First-principles data

Q: What does PET-OMat-S (machine-learned potential) give for VZrCN (space group P4mm)?
A: The V/N is 11.0 Å³ per atom.